At the r²SCAN level, Ag3AsS4 (I-42m) shows a nearest neighbours (As–S) of 2.20 Å and a nearest neighbours (Ag–S) of 2.53 Å.
According to r²SCAN, WMn2B4 (Immm) has a highest mode slope of 3.7 cm-1/GPa, a highest mode Gruneisen parameter of 1.24 and a bulk modulus of 271 GPa.
According to r²SCAN, Nb2BN (Cmcm) has a plasma energy of 4.8 eV, a root mean square Fermi speed of 0.58 ×10⁶ m/s, a states of both spins at Fermi level of 0.28 per eV per atom, an electron phonon coupling lambda of 0.58, a transport electron phonon coupling of 0.76 and a phonon energy below which half of the transport coupling lies of 21 meV.
According to r²SCAN, alpha-PbAlO(BO3) (remark: without LO-TO splitting) has a highest zone-center phonon of 1344 cm⁻¹.
According to r2SCAN+U and HSE06, InV3O8 (P1) has a static dielectric constant of 15.2.
According to r²SCAN, SmCuSb2 (P4/nmm) has a phonon-limited resistivity at 300 K of 21.0 μΩ cm.
At the r²SCAN level, SrGeS2 (Pmc21) (at 600 K) shows a cubic forces at classical thermal displacements percent of harmonic of 29, a four phonon percent of heat carrying phonons scattering of 12 and a tunnelling percent of conductivity of 17.
According to r2SCAN+rVV10, Sr4PBr5 (C2/m) has an isochoric specific heat at 298 K of 0.310 J/(g K).